polar orthorhombic Hf<sub>0.5</sub>Zr<sub>0.5</sub>O<sub>2</sub> (space group 29) with a cation-site Sn fraction of 6.25%, (001)-oriented film, ε = 0% (biaxial), one Hf<sub>15</sub>Zr<sub>15</sub>Sn<sub>2</sub>O<sub>64</sub> special quasirandom structure, monodomain, x1 along the long cell axis, x3 along P referenced to fluorite by r²SCAN (remark: not checked against measurements) → piezoelectric strain coefficient d<sub>33</sub>,f of a clamped thin film, normal to the film plane -4.79 pm/V
PO* on Al-terminated θ-CuAl<sub>2</sub>(001) by optB88-vdW//rev-vdW-DF2 (remark: the same calculation in rev-vdW-DF2 missed its lab check) → formation energy w.r.t. H<sub>2</sub>O(g) + PH<sub>3</sub>(g) + H<sub>2</sub>(g) -2.02 eV